First-principles data

We ran r2SCAN+rVV10 on Pm-3m NdCd(100) on Fd-3m ZnRh2O4(100) and found that its minimum interfacial distance is 2.23 Å and its interfacial dipole is -1.90 eV.
When cubic BP(111)B grown on SiC(111)A (F-43m), coincidence cell 4 is calculated with r2SCAN+rVV10 with HSE06 band edges (remark: not checked against measurements), the VBO (BP − SiC) is 1.26 eV and the CBO (BP − SiC) is 0.98 eV.
When the perovskite YScO3(110)/β-TeO3(01-12) interface is calculated with r2SCAN+rVV10, the work of separation is 2.72 J m-2, the minimum interfacial distance is 1.90 Å and the interfacial dipole is -5.19 eV.
We ran r2SCAN+rVV10 on the SnSe(100) (Pnma)/tetragonal AgGaSe2(101) interface and found that its work of separation is 0.38 J m-2, its minimum interfacial distance is 2.77 Å and its interfacial dipole is -0.45 eV.
When Ag(111) on LiGaO2(010) (β-NaFeO2 structure) is calculated with r2SCAN+rVV10 (remark: this method failed a lab check: a work of adhesion's change between two substrates), the work of separation is 0.92 J m-2, the adhesion work (no more than twice the surface energy of the metal) is 0.92 J m-2 and the Young–Dupré contact angle is 105 °.
We ran HSE06 with spin–orbit coupling on the InSb/Hg0.25Mg0.75Te heterojunction (substrate: InSb(110)) and found that its VBO (InSb − Hg0.25Mg0.75Te) is 1.111 eV, its computed E_g(InSb) is 0.077 eV and its computed E_g(Hg0.25Mg0.75Te) is 1.777 eV.
We ran r2SCAN+rVV10 on the cubic TaIr3(100)/defect chalcopyrite ZnAl2Se4(100) interface (remark: this method failed a lab check: work of separation) and found that its work of separation is 2.48 J m-2.
We ran hybrid DFT (HSE06) on tetragonal CuInS2(110) grown on tetragonal CuGaSe2(110) and found that its VBO (CuInS2 − CuGaSe2) is -0.25 eV.
We ran r2SCAN with HSE06 band edges on the ZnSe(110)/Ir interface (remark: this method failed a lab check: a barrier's change between two contacts on one III–V crystal; this method failed a lab check: a barrier's change between two nitrides or other such compounds on Si or Ge) and found that its n-type barrier height is 0.74 eV and its p-type barrier height is 1.56 eV.
When I-42d CuAlTe2(110) on C2/c SrSiO3(100) is calculated with r2SCAN+rVV10, the work of separation is 0.84 J m-2, the minimum interfacial distance is 1.75 Å and the interfacial dipole is 2.00 eV.
When P63/mmc Ti2AlC(0001) on Fd-3m ZnCr2O4(111) is calculated with r2SCAN+rVV10, the minimum interfacial distance is 1.91 Å.
We ran r2SCAN+rVV10 with HSE06 band edges on Fm-3m Rb2O(110) on F-43m GaP(110) and found that its VBO (Rb2O − GaP) is 0.73 eV and its CBO (Rb2O − GaP) is 1.27 eV.
We ran a dielectric-dependent hybrid with spin–orbit coupling on the SrTiO3/SrSn0.75Ti0.25O3 heterojunction (substrate: KNbO3(001)) (remark: this method failed a lab check: barrier for electrons) and found that its CBO (SrSn0.75Ti0.25O3 − SrTiO3) is 1.064 eV.
When Td-MoTe2/ML ZrS2 is calculated with r2SCAN+rVV10, the unrelaxed separation energy per unit area is 0.252 J m-2, the sheet-to-surface distance is 3.323 Å, the work function Φ of the contact is 4.780 eV and the E_vac(with sheet) − E_vac(without sheet) is 0.544 eV.
We ran r2SCAN+rVV10 on the Pt(001)–SrO-terminated cubic perovskite-structured SrTiO3(001) interface and found that its separation between the metal and substrate slabs is 2.43 Å.
When cubic Ge(110) grown on cubic GaAs(110) is calculated with r2SCAN+rVV10 with dielectric-dependent hybrid r2SCAN band edges (remark: this method missed its lab check), the CBO (Ge − GaAs) is -0.11 eV. In experiments on the interface of Ge with GaAs, the conduction band offset is 0.27 eV (in size).